Crystal  Case  Functional  Remark  Result
H-terminated Si(110) (one H per surface Si atom)  etch step (*Si)(*SiH)SiCl2 + HCl(g) → (*SiH)SiCl3 + *SiH (HCl breaking the Si-Si back bond; once the site has reacted with 1 HCl), computational cell spanning 1.25 nm² in the surface plane  r2SCAN+rVV10  -  zero-point energy correction to the barrier relative to the adsorbed reactant 0.00 eV; ZPE correction to the transition-state energy relative to the separated reactants 0.03 eV; ZPE correction to E_ads (before reaction) 0.03 eV; zero-point energy correction to the reaction energy relative to the separated reactants 0.07 eV
amorphous SiO2 with an OH coverage of 4.1 nm⁻²  etch step (*O)2SiF2 + HF(g) + HF(g) → (*O)SiF3 + *OH + HF(g) (HF breaking the Si-O back bond, with a second HF as the proton's relay), 1.45 nm² cell, Si site starting with 1.58 and 1.58 Å bonds to F and 1.59 and 1.61 Å bonds to O  r2SCAN+rVV10  one patch of a glass that a learned potential made; one site of one small amorphous model; the reference surface relaxed to a lower form; the surface is metastable, as it has a lower form  ZPE correction to the activation energy from the adsorbed state -0.10 eV; zero-point energy correction to the transition-state energy, relative to the separated reactants 0.06 eV; zero-point energy correction to the co-adsorption energy of the reactant pair before reaction 0.16 eV; zero-point energy correction to the reaction energy, from separated reactants to separated products 0.08 eV